When a surface Zn atom (bonded to 3 O, and to Cl of the adsorbate; 1.3 Å below the adsorbate-free surface's top heavy atom) beside reacted Si2Cl6 (split into Cl5Si2 (on O) and Cl (on Zn)) on hydroxylated wurtzite ZnO(0001) (5.6 bridging OH/nm²) (adsorbate coverage of 0.92 per nm²) is calculated with r2SCAN ΔSCF on r2SCAN+rVV10 geometries (remark: its lab check passed, but had no case like this; the slab has an unscreened polarization field; other products may be lower), the relaxation contribution to the Zn 2p3/2 chemical shift with respect to the substrate peak is 0.09 eV.